{"compound": "BN", "space_group": "Fmm2", "observed": "BN (phase not stated): formation enthalpy = -254.4 kJ/mol, or -1.318 eV/atom (298 K)", "method": "r²SCAN+rVV10", "E_f [eV/atom]": -1.41}
{"compound": "PdAs3", "space_group": "Im-3", "method": "DFT-r2SCAN", "E_f [eV/atom]": -0.21}
{"compound": "NASICON Hf2Na4Si3O12", "method": "DFT-r2SCAN", "magnetization M [μB/atom]": 0.00}
{"compound": "InSc2N", "space_group": "P6_3/mmc", "method": "DFT-r2SCAN", "shear modulus G [GPa]": 75, "Young's modulus [GPa]": 184}
{"compound": "Pt3AuSb8", "space_group": "R-3", "method": "DFT-r2SCAN", "shear modulus G [GPa]": 55, "Young's modulus [GPa]": 141}
{"compound": "Ru3Pr2Ge5", "space_group": "P4/mnc", "method": "DFT-PBEsol", "D_calc [g/cm³]": 8.87, "density of states at the Fermi level [per eV per atom]": 0.31}
{"compound": "Al2Cd3Si3P8", "space_group": "Pc", "method": "DFT-HSE06", "computed band gap [eV]": 2.29}
{"compound": "BaLa2GeSe2", "space_group": "P-3m1", "system": "(10-12) surface", "method": "r²SCAN+rVV10", "E_surf [J m⁻²]": 0.63}